DFT results

Formula  Space group  Theory  Heat of formation [eV/atom]
Cr7N  C2/m, #12  DFT (r2SCAN)  -0.10
LuCo2Tl  Pmma  DFT (r2SCAN)  -0.14
BaLaSn2N3  C2/m, #12  DFT (r2SCAN)  -0.65
CoAlB3O7(OH)  Fmm2, #42  DFT (r2SCAN)  -2.30
Mn3Co2Ge5  P3m1  DFT (r2SCAN)  -0.07
TeS2  C2  r²SCAN+D4  0.06
Na9Li4Fe3Zr4Ti4O27  P321, #150  DFT (r2SCAN)  -2.65
Bi2SiSe5  R-3m, #166  r²SCAN+rVV10  -0.21
BiVSiO6  Pc  r²SCAN+rVV10  -2.42
Gd2Cr2O7  I41/a, #88  r²SCAN+U  -2.88
Ti2CrSn4  P4/mmm, #123  DFT (r2SCAN)  -0.06
CrFe3As3  P21/m, #11  r²SCAN+rVV10  -0.13
Li7MgMn6S7Br7  P3  r²SCAN+U+rVV10  -1.40
FeAl15C12  R3m, #160  DFT (r2SCAN)  -0.13
NaMn6O8(PO4)  I41/acd, #142  r²SCAN+U  -2.15
Ba10Mo10O29  P4/m  DFT (r2SCAN)  -2.58
MnIr3  P63/mmc  DFT (r2SCAN)  -0.20
ScVCoB6  Pmma, #51  DFT (r2SCAN)  -0.69
NiPd2  Immm, #71  DFT (PBEsol)  0.04
Al3C2N  P3m1  DFT (r2SCAN)  -0.57
MnCu4C2S2  P-1, #2  r²SCAN+rVV10  -0.25
Li2CuVO4  Pmn21, #31  r²SCAN+U  -2.10
Sn3Sb2Te6  R-3m, #166  r²SCAN+rVV10  -0.21
TaRe  Pm-3m, #221  DFT (r2SCAN)  -0.51